DFT results

RPBE ΔSCF on r²SCAN+rVV10 geometries gives a surface Ti atom (bonded to 3 N; level with the surface's top heavy atom; one of 12 alike) of bare TiN(111), ending in Ti (remark: its lab check passed, but had no case like this) a Ti 2p3/2 binding energy shift relative to the substrate peak of -0.81 eV.

PBEsol ΔSCF on r²SCAN+rVV10 geometries predicts that a surface Ti atom (bonded to 8 Si, and to Cl of the adsorbate; level with the adsorbate-free surface's top heavy atom; one of 3 alike) beside intact adsorbed Si2Cl6 on bare (001) surface of C54-TiSi₂ (coverage = 0.64/nm2) (remark: its lab check passed, but had no case like this; the thin slab distorts; the surface is metastable, as it has a lower form; partly dissociated, with a bond stretched by over 18%; at best metastable, as a reacted form is lower; a bond of the surface opens) has a Ti 2p3/2 binding energy shift relative to the substrate peak of 0.54 eV.

r²SCAN ΔSCF on r²SCAN+rVV10 geometries gives a Ti atom (in I3Ti; bonded to 3 I, and to 3 Ru of the surface) of reacted TiI4 (split into I3Ti (on Ru) and I (on Ru)) on clean (0001) surface of ruthenium (coverage = 0.99/nm2) (remark: not checked against measurements; other products may be lower; less sure for a transition metal in a compound) a core-level Ti 2p3/2 binding-energy shift (relative to Ti bonded to 4 I in gaseous titanium tetraiodide, after adding the adsorbate-free surface's work function) of -3.98 eV, an initial-state part of the Ti 2p3/2 shift (relative to Ti bonded to 4 I in gaseous titanium tetraiodide, after adding the adsorbate-free surface's work function) of -1.44 eV and a final-state (screening) part of the Ti 2p3/2 shift (relative to Ti bonded to 4 I in gaseous titanium tetraiodide, after adding the adsorbate-free surface's work function) of -2.54 eV.

RPBE ΔSCF on r²SCAN+rVV10 geometries gives a Ti atom (bonded to 4 F, and to Ru of the surface) of intact adsorbed TiF4 on bare RuAl(110) surface (coverage = 1.00/nm2) (remark: not checked against measurements; less sure for a transition metal in a compound) a titanium 2p3/2 core-electron binding energy shift (ΔCEBE) from Ti bonded to 4 F in gaseous TiF₄, after addition of the work function of the surface without adsorbate of -6.80 eV.

PBEsol ΔSCF on r²SCAN+rVV10 geometries predicts that a surface Ti atom (bonded to 4 O, and to 2 F of the adsorbate; 1.6 Å below the adsorbate-free surface's top heavy atom; one of 2 alike) beside reacted MoF6 (split into F5MoO (with O from the slab, on Ti) and F (on Ti)) on hydroxylated anatase TiO₂(001) at a terminal OH coverage of 4.7 nm⁻² (coverage = 0.78/nm2) (remark: its lab check passed, but had no case like this; the real surface's full reconstruction is left out; other products may be lower; less sure for a transition metal in a compound) has a Ti 2p3/2 binding energy shift relative to the substrate peak of 0.22 eV.

PBEsol ΔSCF on r²SCAN+rVV10 geometries gives a Ti atom (in Cl2Ti; bonded to 2 Cl, and to 2 O and Mo of the surface) of reacted TiCl4 (split into Cl2Ti (on Mo and O) and 2 × Cl (on Mo)) on Mo(110) with half a monolayer of O adsorbed at three-fold hollows in a (2×1) pattern (coverage = 0.89/nm2) (remark: not checked against measurements; other products may be lower; less sure for a transition metal in a compound) a titanium 2p3/2 core-electron binding energy shift (ΔCEBE) from Ti bonded to 4 Cl in gaseous TiCl₄, after addition of the work function of the surface without adsorbate of -3.96 eV.

PBEsol ΔSCF on r²SCAN+rVV10 geometries predicts that a Ti atom (in Cl3Ti; bonded to 3 Cl, and to 2 O of the surface) of the adsorbed product of the step O-H* + TiCl4 → O-TiCl3* + HCl on hydroxylated monoclinic HfO₂(1̄11) surface (2.3 terminal OH/nm², 2.3 bridging OH/nm²) (coverage = 0.76/nm2) (remark: not checked against measurements; the product may have lower forms; less sure, as electrons probably drifted into a level that the hole pulls down; less sure for a transition metal in a compound) has a shift in Ti 2p3/2 core ionisation energy relative to titanium attached to 4 Cl in TiCl₄ gas of -2.29 eV.